First-principles data

Calculations on MgLi$_2$SiTe$_4$ (space group #121) with r2SCAN+SOC yield a volume per atom of 30.4 A^3/atom.
Calculations on InAg$_6$ (space group C2/m) with MACE-MPA-0 (machine-learned potential) (remark: without LO-TO splitting) yield a highest Γ-point phonon frequency of 130 cm^-1.
With r²SCAN, we obtain for Ag2TiS3 (space group Cmc21) a conduction-band effective mass of 0.93 mₑ.
Calculations on V$_2$S$_3$Te (space group P3m1) with HSE12s yield a magnetic moment per atom of 0.45 μB/atom.